Simulation summary

PBEsol+DMFT predicts that Ni5PtRh2 [I4/mmm] has a largest local d moment surviving at long times in the paramagnet of 0.395 μB, a maximum instantaneous local moment of a d shell of 1.244 μB and an effective mass enhancement of 1.794.

PBEsol+DMFT predicts that NbOIBr2 [#5] has a largest local d moment surviving at long times in the paramagnet of 0.000 μB and a maximum instantaneous local moment of a d shell of 1.531 μB.

PBEsol+DMFT predicts that BeMn3Te4 [#156] (on the lattice of BeCd3Te4) has a largest local d moment surviving at long times in the paramagnet of 4.834 μB and a maximum instantaneous local moment of a d shell of 4.851 μB.

PBEsol+DMFT gives Fe2NiZnC [#123] a largest local d moment surviving at long times in the paramagnet of 1.250 μB, a maximum instantaneous local moment of a d shell of 2.046 μB and an effective mass enhancement of 2.964.

PBEsol+DMFT gives Ta2PtPd [#65] (+0.5% biaxial strain in the (001) plane) a largest local d moment surviving at long times in the paramagnet of 0.036 μB, a maximum instantaneous local moment of a d shell of 0.826 μB and an effective mass enhancement of 1.009.

PBEsol+DMFT gives MnRu2Sn [#166] a largest local d moment surviving at long times in the paramagnet of 3.398 μB and a maximum instantaneous local moment of a d shell of 3.602 μB.

PBEsol+DMFT predicts that Sr2Ru4Ge2AsP [#38] (-1% biaxial strain in the (100) plane) has a largest local d moment surviving at long times in the paramagnet of 0.095 μB, a maximum instantaneous local moment of a d shell of 1.429 μB and an effective mass enhancement of 1.115.

PBEsol+DMFT gives CuSiS3 [Pmma] a largest local d moment surviving at long times in the paramagnet of 0.024 μB, a maximum instantaneous local moment of a d shell of 0.376 μB and an effective mass enhancement of 1.004.